{"compound": "CuTiO₃", "space_group": "P1̄", "method": "r2SCAN+U", "largest atomic moment [μB]": 0.66, "magnetisation [T]": 0.00, "lead of parallel spins over the best other order [meV per magnetic atom]": -10}
{"compound": "BaGa4O7", "space_group": "P63/m", "method": "DFT (r2SCAN)", "formation energy [eV per atom]": -2.3}
{"compound": "Li2BiTaO6", "space_group": "Pc", "method": "r2SCAN+rVV10", "net magnetic moment [μB per atom]": 0.0}
{"compound": "Ag₇Ga₆Te₁₃", "space_group": "C222₁", "method": "DFT (r2SCAN)", "formation energy [eV per atom]": -0.3}
{"compound": "Bi₂Cd₃I₁₂", "space_group": "P3̄1m", "system": "substitutional Na on the Cd site", "method": "r2SCAN+rVV10, against HSE06's band edges", "defect's acceptor level, above the valence-band top [eV]": 0.55, "defect's deepest level, from the nearer band edge [eV]": 0.55, "peak energy of the acceptor's emission [eV]": 1.58, "defect's classical barrier to capture [eV]": 0.67}
{"compound": "PrIF2", "space_group": "P-3m1", "method": "r2SCAN+rVV10", "density [g/cm³]": 5.34}
{"compound": "Ho₂Ti₂O₇ pyrochlore", "system": "no spin", "measured": "Ho2Ti2O7 (Fd-3m): density 6940 kg/m³", "method": "DFT (r2SCAN)", "density [g/cm³]": 7.02}
{"compound": "ZnAl₆As₄Se₄", "space_group": "Pm", "method": "hybrid DFT (HSE06)", "calculated band gap [eV]": 2.5}